Computed values

When B2 RuGa is calculated with GGA-PBEsol, the computed electronic band gap is 0.0 eV.

We ran HISS on ScNi4Cu in F-43m (at 6 GPa) and found that its computed electronic band gap is 0.0 eV.

When Sc$_{2}$ZrIn in Pmm2 is calculated with HISS, the computed electronic band gap is 0.0 eV.

When HgCd$_{3}$S$_{3}$Se in R3m (on the lattice of HgZn3S3Se) is calculated with B3LYP, the computed electronic band gap is 1.7 eV.